First-principles data

oxygen vacancy near the a-HfO2/a-InGaZnO4 interface, mixed Ga/In/Zn coordination (1/1/1), 2.7 Å inside a-InGaZnO4 from interface 1 / r²SCAN (remark: one site in one model; a lower structure may be missing; the same calculation in HSE06 missed its lab check) / effective correlation energy U_eff at charge state +1 -0.47 eV
(102) nickel monosilicide surface (No. 62), outer planes as cut: Si/Si/Ni/Si at depths of 0.0/0.1/0.3/0.4 Å, axes: 5.2 × 3.4 × 5.6 Å / rev-vdW-DF2 (remark: not checked against measurements) / specific surface energy (at mid-range chemical potentials) 2.4 J m⁻² / specific surface energy (Si-poor limit) 2.5 J m⁻² / specific surface energy (Si-rich limit) 2.3 J m⁻²
the reaction CF3C(O)CC(CF3)O* → CC(CF3)O* + CF3CO* on Ir(111) / RPBE//rev-vdW-DF2 / forward activation barrier from the adsorbed reactant 0.77 eV
amorphous MoO3, OH coverage 4.1 nm⁻² (native MoOx model), MoO2Cl2 adsorbed, surface cell area 1.46 nm² / r2SCAN+rVV10 (remark: one patch of a glass that a learned potential made) / change in the cell's dipole moment on adsorption (positive if its positive end points outward) -0.08 e Å / zero-point energy (ZPE) contribution to the adsorption energy 0.03 eV / entropy of adsorption in the harmonic approximation at 250 °C and 1 bar -184 J/(mol K)